DFT-LDA run on hexagonal Ga2Y [P6/mmm], -2.25% biaxial strain in the (11-20) plane (remark: doubtful: the average over energy may be far from the value at the Fermi level itself, and can even change the other way) finished: density of electronic states g(E) within roughly 0.2 eV on either side of the Fermi level = 0.427 states/eV per atom
DFT (PBE) run on VTaC2 [P-6m2] finished: density of electronic states g(E) within roughly 0.2 eV on either side of the Fermi level = 0.584 states/eV per atom, Fermi-surface average of v_F = 4.341 10⁵ m/s